DFT results

We ran hybrid DFT (HSE06) on O substituting for C (next to 4 Hf and 2 Zr) in Hf2Zr3C5 in C2/m (1 in 15) and found that its near-Fermi-level density of states (DOS, window half-width ≈ 0.4 eV) is 0.114 states/eV per atom.